A two-dimensional (2D) nanosheet of monoclinic SnGeSeTe (Pm) (1L) was studied in LDA (remark: doubtful), where its electron affinity equals 3.67 eV.